Calculated properties

Compound	System	Functional	Remark	Lower limit of log10 of the uptake rate on W(110) over that on HfO2 (150 °C)	Upper limit of log10 of the uptake rate on W(110) over that on HfO2 (150 °C)
clean tungsten (110) versus OH-terminated amorphous HfO₂ (6.7 OH/nm²)	initial uptake of tetrakis(dimethylamido)hafnium after the inhibitor (diethylamino)trimethylsilane (100 Pa; a full layer wherever it stays), p_precursor = 10 Pa	transition-state theory on r2SCAN+rVV10 (no better than guessing on published processes)	this method missed its lab check on sticking probabilities; first steps on ideal surfaces, not a film's selectivity; one patch of a glass that a learned potential made; the limits are for a further step that takes 1 s or no time; this approach missed its lab check on selectivity; uptake on W(110) may be too high	-12.4	0.6